| Formula | Space group | System | Theory | Remark | Result |
|---|---|---|---|---|---|
| GaBSb2 | P-4m2, #115 | - | DFT-PBEsol | - | formation energy 0.27 eV per atom |
| ordered SrZr0.5Ti0.5O3 | Pmm2, #25 | at 6 GPa | DFT-PBEsol | doubtful | hole mass (harmonic mean over directions) 1.349 m_e |